Calculations on hexagonal ScInAl (P-6m2) with N12 yield a mean atomic volume of 20 Å³/atom.

With PET-MAD-S 1.6 (machine-learned potential), we obtain for tetragonal BaPt4In6 (I-42m) a softest optical mode frequency at q = 0 (negative if unstable) of 46.68 1/cm.

With r2SCAN, we obtain for a N substitutional on C in tetragonal LaMo2Si2C (P4/mmm) (12.5% N) an electronic DOS in a window of about ±0.4 eV centered on the Fermi energy of 0.476 states/eV per atom.

Calculations on a (110)-oriented surface of orthorhombic MnFe2Co (Pmm2) (5.7 Å film) with PBEsol yield an E_vac − EF of 4.3 eV.

With r²SCAN+SOC, we obtain for monoclinic lanthanum yttrium sulfide (LaYS3) (P21/m) a calculated band gap Eg of 1.3 eV.

With BLYP, we obtain for the (010) surface of LaCoC (P21/c) (9.4 Å film) an E_vac − EF of 2.3 eV.

Calculations on a neutral Si vacancy in YAuSi (P63/mmc) (24-atom cell, from the pure elements) with OFR2 (remark: doubtful: it includes the strain energy of another functional's geometry) yield a defect formation enthalpy ΔHf of 2.1 eV.

Calculations on trigonal BaMoSbO6 (P312) with PBEsol yield an elastic constant C33 of 84.51 GPa, an elastic constant C44 of 27.14 GPa, a ν_VRH of 0.327, a polycrystalline longitudinal elastic wave velocity vl of 4.896 km/s, a vt (polycrystal) of 2.483 km/s and an elastic Debye temperature θD of 332.4 K.